InYScAl (F-43m)
functional: SevenNet-0 (machine-learned potential)
incompressibility: 71 GPa

Ni2AlSi (Fm-3m)
functional: SevenNet-l3i5 (machine-learned potential)
incompressibility: 204 GPa

Sc2SnSb (R-3m)
functional: PBEsol
incompressibility: 68 GPa

AuCuIn2Se4 (I-4)
functional: PBEsol
incompressibility: 62 GPa

Hg8S6TeSe (Pm)
functional: PBEsol
incompressibility: 56 GPa

TaRhPtPd (I-4m2)
functional: PBEsol
incompressibility: 274 GPa

NaBaSeF (P4/nmm)
functional: PBEsol
incompressibility: 40 GPa

TiNiGe (P-62m)
functional: PBEsol
incompressibility: 175 GPa